Simulation summary

Task: estimate the r2SCAN with spin–orbit coupling result for elpasolite GdNaCs<sub>2</sub>F<sub>6</sub>.
Answer: spin magnetisation 0.43 T

Task: estimate the r²SCAN result for AlZnIr<sub>2</sub>Co<sub>2</sub>Zr<sub>2</sub> (P-4m2).
Answer: electrons per atom (filled shells, Zn 3d) 10, band centre from the Fermi level (filled shells, Zn 3d) -6.92 eV, electrons per atom (filled shells, Al 3p) 2.4 and band centre from the Fermi level (filled shells, Al 3p) -3.46 eV

Q: What does HSE give for CdTmKBr<sub>6</sub> (P-31c) (remark: 4f levels left out)?
A: The computed band gap is 4.73 eV.

Task: estimate the r2SCAN+U result for CrGaF<sub>4</sub> (C2/c).
Answer: shear modulus 28.2 GPa, Young's modulus 68.3 GPa, Poisson ratio 0.21, density 4.08 g/cm³, hydrostatic bulk modulus 39.2 GPa and universal anisotropy index 1.2